Relaxed structures from a DFT study of NH3 adsorbed on Rh(211) precovered with 1.7 (MeCp) per nm²

They can include metastable forms and reference structures, such as a clean host or a free molecule. Learned potentials proposed many of the starting structures, and made any amorphous part.

A slab (C18H24NRh120), relaxed in rev-vdW-DF2 with the first 60 atoms held:
163
Lattice="13.4753 0 0 -2.6951 13.2031 0 0 0 25" pbc="T T F"
Rh 6.738 0 6
Rh -0.27 1.32 6
Rh 6.199 2.641 6
Rh -0.808 3.961 6
Rh 5.66 5.281 6
Rh -1.347 6.601 6
Rh 5.121 7.922 6
Rh -1.887 9.242 6
Rh 4.582 10.562 6
Rh -2.426 11.883 6
Rh 2.156 0.44 6.778
Rh 8.624 1.76 6.778
Rh 1.617 3.081 6.778
Rh 8.085 4.401 6.778
Rh 1.078 5.721 6.778
Rh 7.546 7.042 6.778
Rh 0.539 8.362 6.778
Rh 7.007 9.682 6.778
Rh 0 11.002 6.778
Rh 6.468 12.323 6.778
Rh 11.05 0.88 7.556
Rh 4.043 2.2 7.556
Rh 10.511 3.521 7.556
Rh 3.504 4.841 7.556
Rh 9.972 6.161 7.556
Rh 2.965 7.482 7.556
Rh 9.433 8.802 7.556
Rh 2.426 10.122 7.556
Rh 8.894 11.443 7.556
Rh 1.887 12.763 7.556
Rh 0 0 8.334
Rh 6.468 1.32 8.334
Rh -0.539 2.641 8.334
Rh 5.929 3.961 8.334
Rh -1.078 5.281 8.334
Rh 5.39 6.601 8.334
Rh -1.617 7.922 8.334
Rh 4.851 9.242 8.334
Rh -2.156 10.562 8.334
Rh 4.312 11.883 8.334
Rh 8.894 0.44 9.112
Rh 1.887 1.76 9.112
Rh 8.355 3.081 9.112
Rh 1.347 4.401 9.112
Rh 7.816 5.721 9.112
Rh 0.808 7.042 9.112
Rh 7.277 8.362 9.112
Rh 0.27 9.682 9.112
Rh 6.738 11.002 9.112
Rh -0.269 12.323 9.112
Rh 4.312 0.88 9.89
Rh 10.78 2.2 9.89
Rh 3.773 3.521 9.89
Rh 10.241 4.841 9.89
Rh 3.234 6.161 9.89
Rh 9.702 7.482 9.89
Rh 2.695 8.802 9.89
Rh 9.163 10.122 9.89
Rh 2.156 11.443 9.89
Rh 8.624 12.763 9.89
Rh 13.196 1.318 10.65
Rh 6.181 2.641 10.662
Rh 12.65 3.963 10.661
Rh 5.645 5.279 10.662
Rh 12.117 6.6 10.661
Rh 5.111 7.915 10.662
Rh 11.576 9.237 10.665
Rh 4.564 10.558 10.657
Rh 11.037 11.88 10.651
Rh 4.026 13.199 10.657
Rh 2.133 0.419 11.415
Rh 8.602 1.757 11.409
Rh 1.588 3.076 11.399
Rh 8.056 4.406 11.422
Rh 1.062 5.74 11.422
Rh 7.532 7.023 11.417
Rh 0.529 8.352 11.426
Rh 6.984 9.666 11.393
Rh -0.022 10.999 11.425
Rh 6.445 12.326 11.401
Rh 11.025 0.888 12.183
Rh 4.045 2.188 12.195
Rh 10.505 3.547 12.197
Rh 3.502 4.856 12.193
Rh 9.971 6.161 12.191
Rh 2.967 7.484 12.187
Rh 9.441 8.783 12.195
Rh 2.424 10.128 12.213
Rh 8.894 11.434 12.167
Rh 1.883 12.758 12.192
Rh 13.458 -0.001 13.023
Rh 6.455 1.319 13.006
Rh 12.915 2.639 13.027
Rh 5.923 3.968 13.045
Rh 12.39 5.285 13.023
Rh 5.39 6.611 13.039
Rh 11.859 7.912 13.024
Rh 4.85 9.248 13.031
Rh 11.309 10.563 13.028
Rh 4.302 11.872 13.006
Rh 1.844 1.774 13.673
Rh 8.341 3.055 13.671
Rh 1.321 4.364 13.668
Rh 7.253 8.391 13.682
Rh 0.242 9.672 13.67
Rh 6.729 10.999 13.682
Rh 8.856 0.418 13.794
Rh 7.763 5.715 13.84
Rh -0.345 12.325 13.829
Rh 0.755 7.017 13.901
Rh 10.756 2.169 14.409
Rh 3.715 3.504 14.399
Rh 2.693 8.782 14.44
Rh 9.105 10.146 14.407
Rh 8.59 12.749 14.409
Rh 4.236 0.895 14.475
Rh 10.172 4.806 14.496
Rh 3.19 6.11 14.477
Rh 9.647 7.497 14.464
Rh 2.074 11.437 14.477
N 8.074 0.164 15.781
H 7.094 0.472 15.76
C 7.932 5.791 16.001
C 0.731 6.243 15.983
C 0.688 7.673 16.032
C -0.274 12.394 15.995
H 5.404 12.368 16.008
H -0.136 5.59 16.089
H -0.225 8.252 16.185
H -2.042 11.157 16.25
C 0.804 11.399 16.238
C 3.07 0.507 16.251
H 7.827 2.983 16.334
C 8.991 4.795 16.32
H 6.895 5.585 16.297
C 2.106 5.821 16.316
C 8.532 7.117 16.272
C 2.042 8.177 16.349
H -2.37 12.9 16.256
H 8.601 0.692 16.48
C 2.905 6.998 16.538
H 0.555 10.383 16.542
C 4.454 0.312 16.577
H 2.481 1.377 16.552
C 10.213 5.511 16.58
C 9.928 6.945 16.565
H 7.935 7.985 16.555
C -1.646 12.133 16.575
C 2.028 12.072 16.572
H 2.327 4.841 16.745
C 8.627 3.467 16.922
H 4.863 7.823 16.919
H 9.497 2.793 16.966
H 10.572 7.688 17.037
H 2.184 9.058 16.987
H 5.077 1.037 17.105
H 11.082 5.083 17.085
H 2.871 11.619 17.097
H 4.717 6.082 17.259
C 4.19 7.045 17.31
H -1.596 12.14 17.681
H 8.248 3.615 17.952
H 3.99 7.27 18.374

A slab (C18H24NRh120), relaxed in rev-vdW-DF2 with the first 60 atoms held:
163
Lattice="13.4753 0 0 -2.6951 13.2031 0 0 0 25" pbc="T T F"
Rh 6.738 0 6
Rh -0.27 1.32 6
Rh 6.199 2.641 6
Rh -0.808 3.961 6
Rh 5.66 5.281 6
Rh -1.347 6.601 6
Rh 5.121 7.922 6
Rh -1.887 9.242 6
Rh 4.582 10.562 6
Rh -2.426 11.883 6
Rh 2.156 0.44 6.778
Rh 8.624 1.76 6.778
Rh 1.617 3.081 6.778
Rh 8.085 4.401 6.778
Rh 1.078 5.721 6.778
Rh 7.546 7.042 6.778
Rh 0.539 8.362 6.778
Rh 7.007 9.682 6.778
Rh 0 11.002 6.778
Rh 6.468 12.323 6.778
Rh 11.05 0.88 7.556
Rh 4.043 2.2 7.556
Rh 10.511 3.521 7.556
Rh 3.504 4.841 7.556
Rh 9.972 6.161 7.556
Rh 2.965 7.482 7.556
Rh 9.433 8.802 7.556
Rh 2.426 10.122 7.556
Rh 8.894 11.443 7.556
Rh 1.887 12.763 7.556
Rh 0 0 8.334
Rh 6.468 1.32 8.334
Rh -0.539 2.641 8.334
Rh 5.929 3.961 8.334
Rh -1.078 5.281 8.334
Rh 5.39 6.601 8.334
Rh -1.617 7.922 8.334
Rh 4.851 9.242 8.334
Rh -2.156 10.562 8.334
Rh 4.312 11.883 8.334
Rh 8.894 0.44 9.112
Rh 1.887 1.76 9.112
Rh 8.355 3.081 9.112
Rh 1.347 4.401 9.112
Rh 7.816 5.721 9.112
Rh 0.808 7.042 9.112
Rh 7.277 8.362 9.112
Rh 0.27 9.682 9.112
Rh 6.738 11.002 9.112
Rh -0.269 12.323 9.112
Rh 4.312 0.88 9.89
Rh 10.78 2.2 9.89
Rh 3.773 3.521 9.89
Rh 10.241 4.841 9.89
Rh 3.234 6.161 9.89
Rh 9.702 7.482 9.89
Rh 2.695 8.802 9.89
Rh 9.163 10.122 9.89
Rh 2.156 11.443 9.89
Rh 8.624 12.763 9.89
Rh 13.193 1.317 10.662
Rh 6.185 2.636 10.662
Rh 12.649 3.955 10.662
Rh 5.642 5.281 10.662
Rh 12.108 6.6 10.657
Rh 5.104 7.92 10.657
Rh 11.575 9.239 10.656
Rh 4.565 10.561 10.665
Rh 11.032 11.883 10.666
Rh 4.029 13.199 10.662
Rh 2.139 0.448 11.41
Rh 8.613 1.74 11.412
Rh 1.605 3.067 11.41
Rh 8.065 4.396 11.393
Rh 1.052 5.708 11.398
Rh 7.516 7.058 11.429
Rh 0.519 8.358 11.392
Rh 6.984 9.669 11.435
Rh -0.025 11.007 11.399
Rh 6.447 12.322 11.428
Rh 11.051 0.875 12.188
Rh 4.045 2.198 12.193
Rh 10.518 3.512 12.193
Rh 3.509 4.828 12.198
Rh 9.966 6.176 12.188
Rh 2.958 7.486 12.197
Rh 9.428 8.803 12.181
Rh 2.424 10.119 12.202
Rh 8.894 11.446 12.209
Rh 1.888 12.779 12.2
Rh 0 0.004 13.03
Rh 6.465 1.324 13.034
Rh -0.535 2.642 13.025
Rh 5.919 3.951 13.027
Rh 12.387 5.294 13.035
Rh 5.377 6.597 13.028
Rh 11.854 7.933 13.04
Rh 4.843 9.237 13.023
Rh 11.318 10.558 13.03
Rh 4.307 11.894 13.04
Rh 8.324 3.093 13.676
Rh 1.31 4.429 13.677
Rh 7.788 5.68 13.668
Rh 0.779 7.047 13.695
Rh 0.246 9.674 13.697
Rh 6.715 10.998 13.674
Rh -0.292 12.29 13.678
Rh 1.825 1.76 13.811
Rh 8.834 0.447 13.857
Rh 7.221 8.334 13.905
Rh 10.187 4.825 14.395
Rh 3.161 6.162 14.402
Rh 9.165 10.1 14.434
Rh 2.092 11.419 14.405
Rh 4.23 0.841 14.486
Rh 10.726 2.219 14.459
Rh 3.691 3.522 14.473
Rh 9.656 7.429 14.472
Rh 2.658 8.794 14.467
Rh 8.563 12.756 14.464
C 8.998 0.535 16.033
C 1.894 1.826 15.962
C 7.205 7.574 15.989
C 7.178 9.005 16.039
H 6.334 6.926 16.099
C 2.926 0.807 16.248
H 0.846 1.647 16.227
H 6.273 9.597 16.19
H 6.936 1.096 16.293
C 9.661 1.847 16.279
C 2.536 3.129 16.262
C 8.58 7.14 16.315
H 4.502 12.548 16.291
C 7.373 12.735 16.264
C 8.536 9.496 16.35
C 11.309 0.198 16.55
C 9.39 8.31 16.533
H -0.019 12.983 16.516
C 7.626 0.306 16.62
C 4.154 1.467 16.579
C 11.055 1.639 16.552
H 9.087 2.72 16.599
C 3.921 2.918 16.59
H 1.96 4.009 16.556
N 2.598 8.793 16.621
H 7.121 11.723 16.58
H 8.795 6.157 16.739
H 5.862 3.79 16.945
H 1.634 8.608 16.913
H 11.332 9.159 16.921
H 11.727 2.366 17.01
H 3.201 8.061 17.007
H 2.885 9.701 16.996
H 8.692 10.376 16.985
H 9.488 12.947 17.021
H 4.984 1.007 17.116
H 4.501 4.911 17.181
H 11.236 7.403 17.183
C 4.827 3.869 17.317
C 10.685 8.349 17.289
H 7.68 0.314 17.728
H 4.84 3.644 18.4
H 10.496 8.522 18.364

A slab (C18H24NRh120), relaxed in rev-vdW-DF2 with the first 60 atoms held:
163
Lattice="13.4753 0 0 -2.6951 13.2031 0 0 0 25" pbc="T T F"
Rh 6.738 0 6
Rh -0.27 1.32 6
Rh 6.199 2.641 6
Rh -0.808 3.961 6
Rh 5.66 5.281 6
Rh -1.347 6.601 6
Rh 5.121 7.922 6
Rh -1.887 9.242 6
Rh 4.582 10.562 6
Rh -2.426 11.883 6
Rh 2.156 0.44 6.778
Rh 8.624 1.76 6.778
Rh 1.617 3.081 6.778
Rh 8.085 4.401 6.778
Rh 1.078 5.721 6.778
Rh 7.546 7.042 6.778
Rh 0.539 8.362 6.778
Rh 7.007 9.682 6.778
Rh 0 11.002 6.778
Rh 6.468 12.323 6.778
Rh 11.05 0.88 7.556
Rh 4.043 2.2 7.556
Rh 10.511 3.521 7.556
Rh 3.504 4.841 7.556
Rh 9.972 6.161 7.556
Rh 2.965 7.482 7.556
Rh 9.433 8.802 7.556
Rh 2.426 10.122 7.556
Rh 8.894 11.443 7.556
Rh 1.887 12.763 7.556
Rh 0 0 8.334
Rh 6.468 1.32 8.334
Rh -0.539 2.641 8.334
Rh 5.929 3.961 8.334
Rh -1.078 5.281 8.334
Rh 5.39 6.601 8.334
Rh -1.617 7.922 8.334
Rh 4.851 9.242 8.334
Rh -2.156 10.562 8.334
Rh 4.312 11.883 8.334
Rh 8.894 0.44 9.112
Rh 1.887 1.76 9.112
Rh 8.355 3.081 9.112
Rh 1.347 4.401 9.112
Rh 7.816 5.721 9.112
Rh 0.808 7.042 9.112
Rh 7.277 8.362 9.112
Rh 0.27 9.682 9.112
Rh 6.738 11.002 9.112
Rh -0.269 12.323 9.112
Rh 4.312 0.88 9.89
Rh 10.78 2.2 9.89
Rh 3.773 3.521 9.89
Rh 10.241 4.841 9.89
Rh 3.234 6.161 9.89
Rh 9.702 7.482 9.89
Rh 2.695 8.802 9.89
Rh 9.163 10.122 9.89
Rh 2.156 11.443 9.89
Rh 8.624 12.763 9.89
Rh 13.198 1.317 10.652
Rh 6.181 2.637 10.655
Rh 12.651 3.955 10.651
Rh 5.639 5.282 10.664
Rh 12.111 6.604 10.661
Rh 5.105 7.921 10.662
Rh 11.578 9.242 10.662
Rh 4.575 10.556 10.658
Rh 11.037 11.879 10.666
Rh 4.025 13.199 10.657
Rh 2.133 0.436 11.427
Rh 8.605 1.745 11.4
Rh 1.594 3.06 11.415
Rh 8.062 4.407 11.385
Rh 1.049 5.716 11.399
Rh 7.517 7.05 11.42
Rh 0.523 8.38 11.421
Rh 6.992 9.667 11.418
Rh -0.011 10.992 11.427
Rh 6.443 12.315 11.417
Rh 11.031 0.865 12.185
Rh 4.04 2.194 12.191
Rh 10.505 3.529 12.17
Rh 3.508 4.83 12.193
Rh 9.968 6.188 12.197
Rh 2.963 7.497 12.193
Rh 9.431 8.801 12.191
Rh 2.429 10.126 12.188
Rh 8.901 11.424 12.196
Rh 1.883 12.768 12.212
Rh 13.464 0.001 13.03
Rh 6.454 1.335 13.007
Rh 12.921 2.635 13.024
Rh 5.93 3.954 13.03
Rh 12.378 5.281 13.027
Rh 5.383 6.606 13.042
Rh 11.852 7.926 13.022
Rh 4.852 9.249 13.04
Rh 11.317 10.553 13.025
Rh 4.298 11.878 13.004
Rh 8.342 3.081 13.679
Rh 1.309 4.414 13.673
Rh 7.799 5.685 13.672
Rh 0.782 7.005 13.668
Rh 6.719 11.023 13.679
Rh -0.297 12.315 13.673
Rh 8.848 0.446 13.797
Rh 1.812 1.762 13.836
Rh 7.224 8.349 13.837
Rh 0.214 9.658 13.9
Rh 10.74 2.204 14.41
Rh 10.197 4.796 14.407
Rh 3.175 6.145 14.398
Rh 2.156 11.426 14.441
Rh 8.584 12.781 14.409
Rh 4.237 0.871 14.476
Rh 3.698 3.534 14.463
Rh 9.635 7.438 14.489
Rh 2.649 8.751 14.48
Rh 9.104 10.127 14.474
H 4.37 13.178 15.674
N 8.029 0.329 15.782
C 1.906 1.84 16.007
C 7.391 8.383 15.998
C 0.182 8.891 15.981
C 0.153 10.322 16.032
H -0.691 8.246 16.086
C 2.985 0.846 16.248
H 8.003 1.264 16.201
H -0.755 10.908 16.184
H 0.138 0.607 16.27
H -0.188 2.351 16.272
C 2.558 3.157 16.255
H 7.317 5.535 16.279
C 8.449 7.384 16.313
H 6.354 8.175 16.291
C 1.554 8.457 16.313
C 7.992 9.708 16.276
C 1.511 10.815 16.352
H 5.875 12.899 16.378
C 2.362 9.626 16.539
C 4.212 1.521 16.566
C 0.535 1.583 16.591
C 3.947 2.961 16.562
H 1.973 4.029 16.555
C 9.669 8.099 16.58
C 9.387 9.534 16.57
H 7.395 10.57 16.575
H 0.042 13.035 16.559
H 1.766 7.473 16.739
H 8.967 5.372 16.937
C 8.093 6.039 16.882
H 4.339 10.407 16.921
H 4.6 3.691 17.042
H 10.03 10.274 17.049
H 1.652 11.686 17.003
H 5.061 1.078 17.09
H 10.538 7.667 17.082
H 4.148 8.679 17.289
C 3.643 9.654 17.321
H 0.59 1.594 17.697
H 7.691 6.166 17.906
H 3.442 9.903 18.38

A slab (C18H24NRh120), relaxed in rev-vdW-DF2 with the first 60 atoms held:
163
Lattice="13.4753 0 0 -2.6951 13.2031 0 0 0 25" pbc="T T F"
Rh 6.738 0 6
Rh -0.27 1.32 6
Rh 6.199 2.641 6
Rh -0.808 3.961 6
Rh 5.66 5.281 6
Rh -1.347 6.601 6
Rh 5.121 7.922 6
Rh -1.887 9.242 6
Rh 4.582 10.562 6
Rh -2.426 11.883 6
Rh 2.156 0.44 6.778
Rh 8.624 1.76 6.778
Rh 1.617 3.081 6.778
Rh 8.085 4.401 6.778
Rh 1.078 5.721 6.778
Rh 7.546 7.042 6.778
Rh 0.539 8.362 6.778
Rh 7.007 9.682 6.778
Rh 0 11.002 6.778
Rh 6.468 12.323 6.778
Rh 11.05 0.88 7.556
Rh 4.043 2.2 7.556
Rh 10.511 3.521 7.556
Rh 3.504 4.841 7.556
Rh 9.972 6.161 7.556
Rh 2.965 7.482 7.556
Rh 9.433 8.802 7.556
Rh 2.426 10.122 7.556
Rh 8.894 11.443 7.556
Rh 1.887 12.763 7.556
Rh 0 0 8.334
Rh 6.468 1.32 8.334
Rh -0.539 2.641 8.334
Rh 5.929 3.961 8.334
Rh -1.078 5.281 8.334
Rh 5.39 6.601 8.334
Rh -1.617 7.922 8.334
Rh 4.851 9.242 8.334
Rh -2.156 10.562 8.334
Rh 4.312 11.883 8.334
Rh 8.894 0.44 9.112
Rh 1.887 1.76 9.112
Rh 8.355 3.081 9.112
Rh 1.347 4.401 9.112
Rh 7.816 5.721 9.112
Rh 0.808 7.042 9.112
Rh 7.277 8.362 9.112
Rh 0.27 9.682 9.112
Rh 6.738 11.002 9.112
Rh -0.269 12.323 9.112
Rh 4.312 0.88 9.89
Rh 10.78 2.2 9.89
Rh 3.773 3.521 9.89
Rh 10.241 4.841 9.89
Rh 3.234 6.161 9.89
Rh 9.702 7.482 9.89
Rh 2.695 8.802 9.89
Rh 9.163 10.122 9.89
Rh 2.156 11.443 9.89
Rh 8.624 12.763 9.89
Rh 13.19 1.315 10.665
Rh 6.18 2.636 10.661
Rh 12.651 3.956 10.658
Rh 5.643 5.28 10.665
Rh 12.111 6.598 10.66
Rh 5.104 7.919 10.661
Rh 11.574 9.244 10.665
Rh 4.565 10.557 10.663
Rh 11.036 11.881 10.66
Rh 4.03 13.2 10.656
Rh 2.133 0.426 11.434
Rh 8.602 1.755 11.392
Rh 1.594 3.079 11.428
Rh 8.067 4.405 11.388
Rh 1.057 5.7 11.415
Rh 7.527 7.051 11.411
Rh 0.52 8.357 11.394
Rh 6.984 9.665 11.418
Rh -0.018 11.021 11.421
Rh 6.45 12.309 11.396
Rh 11.047 0.884 12.201
Rh 4.039 2.206 12.209
Rh 10.509 3.517 12.198
Rh 3.505 4.837 12.19
Rh 9.972 6.182 12.199
Rh 2.97 7.471 12.192
Rh 9.43 8.803 12.192
Rh 2.425 10.139 12.191
Rh 8.898 11.43 12.194
Rh 1.885 12.766 12.182
Rh 6.469 1.324 13.037
Rh 12.931 2.647 13.026
Rh 5.928 3.956 13.032
Rh 12.389 5.283 13.032
Rh 5.394 6.601 13.031
Rh 11.845 7.923 13.03
Rh 4.845 9.243 13.04
Rh 11.317 10.559 13.02
Rh 4.306 11.9 13.034
Rh 10.769 13.193 13.034
Rh 8.869 0.441 13.695
Rh 1.862 1.752 13.673
Rh 8.331 3.075 13.689
Rh 7.794 5.69 13.668
Rh 0.774 7.056 13.675
Rh 0.247 9.645 13.666
Rh 6.703 11.025 13.679
Rh 1.282 4.406 13.847
Rh 7.222 8.348 13.83
Rh -0.323 12.296 13.905
Rh 4.312 0.861 14.436
Rh 10.18 4.818 14.403
Rh 2.64 8.786 14.397
Rh 8.555 12.759 14.403
Rh 10.73 2.19 14.469
Rh 3.703 3.514 14.467
Rh 3.167 6.181 14.464
Rh 9.627 7.442 14.493
Rh 9.093 10.132 14.471
Rh 2.117 11.392 14.471
C 1.407 4.489 16.018
C 7.366 8.388 15.991
C -0.326 11.522 15.991
C -0.372 12.952 16.039
H -1.191 10.866 16.099
H 1.409 0.325 16.195
C 3.676 0.257 16.349
H -0.325 3.233 16.283
C 2.486 3.492 16.254
H -0.696 4.972 16.276
H 7.313 5.542 16.296
C 2.06 5.805 16.27
C 8.432 7.4 16.312
H 6.328 8.177 16.278
C 7.953 9.72 16.263
C 1.052 11.104 16.317
H 7.344 10.581 16.542
C 1.849 12.284 16.532
N 10.502 2.156 16.614
H 2.238 2.478 16.566
C 0.04 4.221 16.608
C 3.718 4.167 16.555
C 3.452 5.606 16.56
H 1.478 6.676 16.579
C 9.646 8.128 16.581
C 9.348 9.56 16.568
H 1.279 10.125 16.745
H 9.501 2.227 16.821
H 8.967 5.399 16.947
C 8.085 6.058 16.894
H 3.785 13.151 16.911
H 3.822 1.139 16.984
H 10.853 1.274 16.998
H 4.591 3.72 17.033
H 4.113 6.334 17.032
H 10.989 2.935 17.067
H 10.525 7.708 17.075
H 9.978 10.305 17.055
H 3.705 11.397 17.184
C 3.146 12.338 17.285
H 0.095 4.241 17.716
H 7.688 6.189 17.919
H 2.957 12.516 18.36
